Calculated properties

| compound | space group | case | method | remark | result |
|---|---|---|---|---|---|
| cubic nickel disilicide (NiSi2) | Fm-3m | Zn in solid solution, Δμi ≤ 0 and vacancy E_f ≥ 0 as the only bounds on the rich limits, no limits from other compounds | DFT-r2SCAN | this method missed its lab check; this route is in doubt | equilibrium activation energy of diffusion by Si vacancies, from its most stable site (Ni-rich) 1.56 eV; equilibrium activation energy of diffusion by Si vacancies, from its most stable site (Si-rich) 1.73 eV |
| WSi2 | I4/mmm | dissolved Sb, rich limits set by the pure elements or spontaneous vacancies, ignoring other compounds | DFT-r2SCAN | this method missed its lab check; may not be converged with the cell's size; this route is in doubt | equilibrium activation energy of diffusion by Si vacancies, from its most stable site (W-rich) 1.53 eV; equilibrium activation energy of diffusion by Si vacancies, from its most stable site (Si-rich) 1.99 eV |
| TaSi2 | P6222 | dissolved La, rich limits set by the pure elements or spontaneous vacancies, ignoring other compounds | optB86b-vdW on r2SCAN geometries | the same calculation in r2SCAN missed its lab check | equilibrium activation energy of diffusion by Si vacancies, from its most stable site (Ta-rich) 1.64 eV; equilibrium activation energy of diffusion by Si vacancies, from its most stable site (Si-rich) 4.36 eV |
| orthorhombic rhodium silicide (RhSi) | Pnma | Zn in solid solution, Δμi ≤ 0 and vacancy E_f ≥ 0 as the only bounds on the rich limits, no limits from other compounds | RPBE on r2SCAN geometries | the same calculation in r2SCAN missed its lab check | equilibrium activation energy of diffusion by Si vacancies, from its most stable site (Rh-rich) 1.80 eV; equilibrium activation energy of diffusion by Si vacancies, from its most stable site (Si-rich) 4.37 eV |
| orthorhombic iridium monosilicide (IrSi) | Pnma | Ca in solid solution, Δμi ≤ 0 and vacancy E_f ≥ 0 as the only bounds on the rich limits, no limits from other compounds | optB86b-vdW on r2SCAN geometries | the same calculation in r2SCAN missed its lab check; may not be converged with the cell's size; this route is in doubt | equilibrium activation energy of diffusion by Si vacancies, from its most stable site (Ir-rich) 2.61 eV; equilibrium activation energy of diffusion by Si vacancies, from its most stable site (Si-rich) 6.13 eV |
| orthorhombic titanium disilicide (TiSi2) | Cmcm | Be in solid solution, Δμi ≤ 0 and vacancy E_f ≥ 0 as the only bounds on the rich limits, no limits from other compounds | DFT-r2SCAN | this method missed its lab check | equilibrium activation energy of diffusion by Si vacancies, from its most stable site (Ti-rich) 1.43 eV; equilibrium activation energy of diffusion by Si vacancies, from its most stable site (Si-rich) 2.13 eV |
| hexagonal niobium disilicide (NbSi2) | P6_222 | Au in solid solution, Δμi ≤ 0 and vacancy E_f ≥ 0 as the only bounds on the rich limits, no limits from other compounds | optB86b-vdW on r2SCAN geometries | the same calculation in r2SCAN missed its lab check | equilibrium activation energy of diffusion by Si vacancies, from its most stable site (Nb-rich) 2.25 eV; equilibrium activation energy of diffusion by Si vacancies, from its most stable site (Si-rich) 3.05 eV |